First-principles data

BIrLaRh2 (P4/mmm) was studied in DFT-r2SCAN, where its magnetisation μ0M equals 0.064 T and its electron spin polarisation at εF equals -14 %.

GaHfIrRh (I-4m2) was studied in DFT-r2SCAN, where its average imaginary part of the interband relative permittivity (800–2500 nm) equals 11.

Within DFT-r2SCAN, La2Au3Ge (Pmm2) is found to have a real permittivity ε′ at 633 nm of -2.5 and an imaginary part of the dielectric constant at a wavelength of 633 nm of 14.

Within DFT-r2SCAN, Mg2Cu3Ge (P63/mmc) is found to have an ε″ (interband, 3 eV) of 14 and an ε″ (interband, 5 eV) of 5.6.

F3Fe5O7 (Pmn21) was studied in r2SCAN+U, where its shortest Fe–O bond length equals 1.86 Å and its shortest Fe–F bond length equals 2.06 Å.

HfFe3Zn9 (C2/m) was studied in DFT-r2SCAN, where its formation energy equals -0.04 eV/atom.

Within DFT-HSE06, Ag3In2(PO4)3 (C2/c) is found to have a calculated minimum direct energy gap of 3.04 eV and a calculated band gap in the presence of spin-orbit coupling of 2.95 eV.

Within r2SCAN+rVV10, Br5NpPu (P21/m) is found to have a μ_Np of 3.91 Bohr magnetons and a μ_Pu of 5.24 Bohr magnetons.